Simulation summary

We ran DFT (r2SCAN) on Ni4GaP (Pmc21) and found that its electronic density of states at the Fermi level N(E_F) is 0.29 per eV per atom.
We ran DFT (r2SCAN) on Y₂Rh₄GaGe₃ (P-4m2, no. 115) and found that its electronic density of states at the Fermi level N(E_F) is 0.65 per eV per atom.
When Sr2CaAu4Sn3 (P-4m2) is calculated with DFT (r2SCAN), the electronic density of states at the Fermi level N(E_F) is 0.45 per eV per atom.
We ran DFT (r2SCAN) on W₂RhPt (Cmmm, no. 65) and found that its electronic density of states at the Fermi level N(E_F) is 0.59 per eV per atom.